With r2SCAN meta-GGA, we obtain for Mn_Ru at the Σ3 (111)[1-10] STGB in CsCl-type RuAl (one solute atom per 0.62 nm²) (remark: not checked against measurements; the fracture surfaces are metastable) a Rice-Wang ΔW_sep per solute, most favorable free-surface site on either side of the fracture (< 0 embrittling) of -1.24 eV, a W_sep(segregated) − W_sep(clean), solute at the lowest-energy site on either fracture surface of -0.32 J m-2 and a fracture-surface segregation energy, lowest over the sites of both surfaces, relative to substitutional solute in bulk RuAl (negative = attractive) of -1.29 eV. Calculations on Si substituting for Al at the Σ5 (210)[001] symmetric tilt grain boundary in L12 Al3Sc (one solute atom per 1.12 nm²) with DFT (PBEsol) (remark: not checked against measurements) yield an effect of solute on work of separation, per solute atom, Rice-Wang (positive = cohesion-enhancing, negative = embrittling), without solute rearrangement to other surface sites of 0.00 eV. With RPBE, we obtain for Mn substituting for Si at the Σ11 (113)[1-10] symmetric tilt grain boundary in fluorite CoSi2 (one solute atom per 0.94 nm²) (remark: not checked against measurements; the fracture surfaces are metastable) an effect of solute on work of separation, per solute atom, Rice-Wang (positive = cohesion-enhancing, negative = embrittling), without solute rearrangement to other surface sites of 0.35 eV. Calculations on B-doped Σ7 (321)[-111] symmetric tilt grain boundary in bcc W (one solute atom per 0.94 nm²) with DFT (PBEsol) (remark: only its sign in r2SCAN was checked against measurements) yield a Rice-Wang ΔW_sep per solute, most favorable free-surface site on either side of the fracture (< 0 embrittling) of 0.84 eV. With r2SCAN meta-GGA, we obtain for Sn-doped Σ9 (114)[1-10] symmetric tilt grain boundary in bcc Mo (one solute atom per 0.84 nm²) (remark: only its sign was checked against measurements) an effect of solute on work of separation, per solute atom, Rice-Wang (positive = cohesion-enhancing, negative = embrittling), without solute rearrangement to other surface sites of -1.28 eV and a solute-induced change in work of separation, without solute migration to a more stable surface site of -0.24 J m-2. Calculations on chlorine at the coincidence-lattice interface of rhodium (111) with the nitrogen-terminated (0001) face of WC-type TaN (one solute atom per 1.00 nm², matched at 16:13 surface cells, rotated by 13.9°, TaN strained by 1.5% and 1.5%) with r2SCAN meta-GGA (remark: this method missed its lab check; an idealized interface, with no sites tried inside the TaN; the fracture surfaces are metastable; the host has moments that may be an artifact) yield a ΔW_sep per solute atom (Rice-Wang), solute on the Rh fracture surface, negative for embrittlement of -3.38 eV and a ΔW_sep per unit area, solute staying with the Rh slab on separation of -0.54 J m-2. With DFT (PBEsol), we obtain for interstitial H at the coincidence interface of tetragonal MoSi2(110) with N-terminated TiN(111) (one solute atom per 0.71 nm², matched at 4:9 surface cells, rotated by 0.1°, TiN strained by 0.9% and 0.6%) (remark: the same calculation in r2SCAN missed its lab check; an idealized interface, with no sites tried inside the TiN; the fracture surfaces are metastable) a Rice-Wang change in work of separation per solute atom, solute on the MoSi2 fracture surface (negative if embrittling) of -0.77 eV. With RPBE, we obtain for ruthenium at the coincidence-lattice interface of rhodium (111) with the (0001) face of β-phase Si3N4 (one solute atom per 1.56 nm², matched at 25:3 surface cells, rotated by 30°, Si3N4 strained by 2% and 2%) (remark: the same calculation in r2SCAN missed its lab check; an idealized interface, with no sites tried inside the Si3N4; includes a transfer of charge that parted faces wouldn't have) a Rice-Wang change in work of separation per solute atom, solute on the Si3N4 fracture surface (negative if embrittling) of 2.33 eV. With DFT (PBEsol), we obtain for S at the coincidence interface of Rh(111) with Si-terminated 3C-SiC(111) (one solute atom per 0.75 nm², matched at 4:3 surface cells, rotated by 30°, SiC strained by 0.7% and 0.7%) (remark: the same calculation in r2SCAN missed its lab check; an idealized interface, with no sites tried inside the SiC; the conductor would break within itself first; includes a transfer of charge that parted faces wouldn't have) a Rice-Wang change in work of separation per solute atom, solute on the SiC fracture surface (negative if embrittling) of -3.09 eV. With r2SCAN meta-GGA, we obtain for S substituting for Co at the coincidence interface of Si-terminated CoSi2(111) with Ti(0001) (one solute atom per 0.86 nm², matched at 7:12 surface cells, rotated by 10.9°, Ti strained by -2.2% and -2.2%) (remark: this method missed its lab check; an idealized interface, with no sites tried inside the Ti; the partner has distorted; the fracture surfaces are metastable; a lower, rearranged form isn't counted; the host has moments that may be an artifact; the interface was relaxed in a higher electronic state; the conductor would break within itself first) a Rice-Wang change in work of separation per solute atom, solute on the CoSi2 fracture surface (negative if embrittling) of -2.28 eV and a ΔW_sep/A, solute on the CoSi2 fracture surface of -0.43 J m-2. With r2SCAN meta-GGA, we obtain for interfacial Mn at coincident Cu(111)/w-AlN(000-1) (N-terminated) (one solute atom per 0.72 nm², matched at 13:9 surface cells, rotated by 13.9°, AlN strained by -2.2% and -2.2%) (remark: this method missed its lab check; an idealized interface, with no sites tried inside the AlN; the fracture surfaces are metastable; the conductor would break within itself first; includes a transfer of charge that parted faces wouldn't have) a Rice-Wang change in work of separation per solute atom, solute on the AlN fracture surface (negative if embrittling) of -1.80 eV and a ΔW_sep/A, solute on the AlN fracture surface of -0.40 J m-2. With DFT (PBEsol), we obtain for Cl substituting for W at the (103)[010] symmetric tilt grain boundary in C11b WSi2 (one solute atom per 1.00 nm²) (remark: not checked against measurements; a lower, rearranged form isn't counted) a Rice-Wang ΔW_sep per solute, most favorable free-surface site on either side of the fracture (< 0 embrittling) of -5.44 eV. With RPBE, we obtain for P occupying Ru sites at the coincidence-lattice interface of RuAl(110) against Si-terminated SiC(111) of the 3C polytype (one solute atom per 1.64 nm², matched at 13:20 surface cells, rotated by 16.1°, SiC strained by 0.8% and -1.3%) (remark: the same calculation in r2SCAN missed its lab check; an idealized interface, with no sites tried inside the SiC) a Rice-Wang change in work of separation per solute atom, solute on the RuAl fracture surface (negative if embrittling) of -0.99 eV. With DFT (PBEsol), we obtain for the S-for-Si substitution at the CoSi2(111)/3C-SiC(111) coincidence-lattice interface with Si/Si terminations (one solute atom per 1.10 nm², matched at 9:13 surface cells, rotated by 13.9°, SiC strained by 1.5% and 1.5%) (remark: the same calculation in r2SCAN missed its lab check; an idealized interface, with no sites tried inside the SiC) a Rice-Wang change in work of separation per solute atom, solute on the CoSi2 fracture surface (negative if embrittling) of -0.73 eV. With RPBE, we obtain for C at the Σ11 (113)[1-10] symmetric tilt grain boundary in fcc Cu (one solute atom per 0.85 nm²) (remark: only its sign in r2SCAN was checked against measurements) a Rice-Wang ΔW_sep per solute, most favorable free-surface site on either side of the fracture (< 0 embrittling) of -0.08 eV. Calculations on Cl substituting for Co at the coincidence interface of Si-terminated CoSi2(111) with N-terminated wurtzite AlN(000-1) (one solute atom per 1.10 nm², matched at 9:13 surface cells, rotated by 13.9°, AlN strained by 0.7% and 0.7%) with r2SCAN meta-GGA (remark: this method missed its lab check; an idealized interface, with no sites tried inside the AlN; the conductor would break within itself first) yield a Rice-Wang change in work of separation per solute atom, solute on the CoSi2 fracture surface (negative if embrittling) of -2.33 eV and a ΔW_sep/A, solute on the CoSi2 fracture surface of -0.34 J m-2.